First-principles data

Within LAK on r²SCAN geometries, an In atom (bonded to 5 O; to 6 O without the defect; 2.43 Å from the defect) at an O vacancy (charge 0; the missing O was bonded to 3 In and 1 Zn; nearest metals In at 1.8 Å, In at 2.1 Å, Zn at 2.4 Å, In at 2.4 Å and Ga at 2.9 Å) in amorphous InGaZnO_x (In/Ga/Zn molar ratio 3/1/1) (remark: such values missed their lab check, which had only other elements; a learned potential made the glass) is found to have a quadrupole coupling C_Q of ¹¹⁵In of -238 MHz. The etch step (*O)2SiF2 + CF3(g) → (*O)SiF2• + *OCF3 (CF3• breaking the Si-O back bond, from the O side; once the site has reacted with 1 HF) on a-SiO$_{2}$ surface, F surface density 4.1 nm⁻² (at a site where one Si atom starts bonded to F at 1.56, F at 1.57, O at 1.60, O at 1.60 Å, 1.45 nm² cell) was studied in transition-state theory on ωB97M-V//r²SCAN+rVV10 with a CCSD(T) cluster correction (remark: this method missed its lab check on barriers; one patch of a glass that a learned potential made; one site of one small amorphous model; semilocal DFT tends to lower or remove radicals' barriers; the surface is metastable, as it has a lower form), where its log10 of the rate constant of crossing the barrier in s⁻¹ (from the adsorbed state, 25 °C) equals -54.6, its log10 of the rate constant of crossing the barrier in s⁻¹ (from the adsorbed state, 250 °C) equals -26.1 and its log10 of the rate constant of crossing the barrier in s⁻¹ (from the adsorbed state, 600 °C) equals -10.9. Within optB88-vdW//rev-vdW-DF2, the reaction CH3OH* → CH2OH* + H* on Rh(111) precovered with 1.3 hfac per nm² (1.57 nm² cell, hfac: hexafluoroacetylacetonate) (remark: the same calculation in rev-vdW-DF2 missed its lab check on clean surfaces' barriers; the clean surface's cell may differ in width) is found to have an energy of the transition state less that on the clean surface, both relative to the gas of -0.44 eV. An O atom (bonded to 3 Ga; 2.79 Å from the defect) at an O vacancy holding one H (charge -1; as H on metal; the missing O was bonded to 1 In and 2 Ga; nearest metals Ga at 1.4 Å, Ga at 1.6 Å, In at 2.4 Å, Ga at 2.8 Å and Ga at 3.4 Å) in amorphous oxide of In and Ga in the atomic ratio 1:5 was studied in HSE06 on r²SCAN geometries (remark: such values missed their lab check; a learned potential made the glass; metals trap two of the electrons, and in HSE06 such forms are almost never as stable as charge +1), where its quadrupole coupling C_Q of ¹⁷O equals 5.85 MHz. The F-Zr pair (FO–ZrAl) in sapphire (aluminium oxide) (in its lowest form at each charge) was studied in r2SCAN (remark: the supercell may bias an open shell's anisotropy; not checked against measurements), where its lowest principal value of the elastic dipole (positive if it expands the crystal) (charge -1, Fermi level at the valence band top) equals 14.3 eV, its middle principal value of the elastic dipole (positive if it expands the crystal) (charge -1, Fermi level at the valence band top) equals 26.6 eV and its highest principal value of the elastic dipole (positive if it expands the crystal) (charge -1, Fermi level at the valence band top) equals 36.9 eV. Within optB88-vdW//rev-vdW-DF2, SiH$_{2}$I$_{2}$ adsorbed on Si-terminated IrSi(011) (axes b < a < c) with 8.9 Cl per nm² adsorbed beforehand (1.57 nm² cell) (remark: the same calculation in rev-vdW-DF2 missed its lab check on clean surfaces; it may split as it lands) is found to have an adsorption energy (negative if bound) of -0.59 eV. The Ba-vacancy pair (BaHf–VO) in monoclinic hafnium dioxide (on the O site with 3 Hf neighbours at a mean 2.08 Å, net spin 0 μB at charge -2 and 1 μB at charge -3) was studied in r2SCAN (remark: a lower electronic state was found; one charge would lose its carrier to a band; such values missed their lab check), where its relaxation energy (charge -2, from the geometry of charge -3) equals 0.76 eV, its Huang Rhys factor (charge -2, from the geometry of charge -3) equals 19, its effective phonon energy (charge -2, along the -2/-3 configuration coordinate) equals 30 meV and its effective phonon energy (charge -3, along the -2/-3 configuration coordinate) equals 28 meV. the aqueous cleavage of the Ga-N bond of Ga(NH2)2(NH3)-NHGa(NH2)2(NH3) (a cluster model of GaN) by HF (3 further explicit waters, etchant at 1 mol/L, a path on which the metal first binds the new group) was studied in r²SCAN-D4/SMD//B3LYP-D4 (remark: this method missed its lab check; the change with temperature is unreliable; the metal has fewer neighbors than in many solids, so may react far more easily than its film; the metal may hold too few waters; ωB97M-V's barriers on metals are below measured ones; forms with a further bridge, which can be much lower, were left out), where its log10 of the Eyring rate per bond in s⁻¹ (80 °C, 1 mol/L of etchant) equals 3.9. An As atom occupying a Si lattice site complexed with a vanadium atom occupying a Si lattice site in 4H-silicon carbide (on the hexagonal site of Si and the quasi-cubic site of Si, net spin 0 μB at charge +2 and 1 μB at charge +1) was studied in DD-r²SCAN (remark: the pair isn't bound at some charges; such barriers missed their lab check, and real ones can be far lower), where its classical capture barrier from the configuration-coordinate curves (hole capture at charge +1) equals 0.10 eV and its Marcus capture barrier (hole capture at charge +1) equals 0.09 eV. Within r²SCAN+rVV10, the band of the antisymmetric C-H stretch of CH3 bonded to Ge (2 modes per cell) at the reacting site after the step GeH3CH3(g) → GeH2CH3* + H* (at the two atoms of one dimer (bare Si and bare Si)) on bare Si(001)-2×1 (2.4 nm² cell) (remark: the product may have lower forms) is found to have a harmonic wavenumber of the band's lowest mode of 3118 cm-1 and a harmonic wavenumber of the band's highest mode of 3128 cm-1. Pt on Al's site in zinc-blende AlP [F-43m] was studied in r2SCAN (remark: the spin is unsure), where its unpaired electrons (charge +2) equals 1, its unpaired electrons (charge -2) equals 1, its local moment on the Pt atom (charge +2, in its PAW sphere) equals 0.27 μB and its local moment on the Pt atom (charge -2, in its PAW sphere) equals 0.34 μB. Within harmonic transition-state theory on optB88-vdW//rev-vdW-DF2, the reaction CH3CH2I* → C2H5* + I* on Ru(0001) precovered with 5.9 Cl per nm² (1.02 nm² cell) (remark: the same calculation in rev-vdW-DF2 missed its lab check on clean surfaces' barriers; any barrier to entering the layer is left out) is found to have a log10 of the reaction probability per collision from the gas (300 °C, if the layer doesn't block it) of -2.0.